Computed values

P, Sb substitutional (Sb_P) in a sheet, substitution level 1/32 by DFT (LDA) (remark: doubtful) => E_vac − E_CBM 4.70 eV